At the TASK level, a missing O atom near the interface of noncrystalline SiO2 with the β-Ga2O3(-201) surface (1.7 Å from interface 1 on the β-Ga2O3 side, 3-fold Ga-coordinated site) (remark: one site in one model; a nearby site is lower; a lower state of another sort isn't counted; not converged with the cell's size; the same calculation in HSE06 missed its lab check) shows a thermodynamic transition level ε(+2/0) relative to the β-Ga2O3 VBM of 2.41 eV.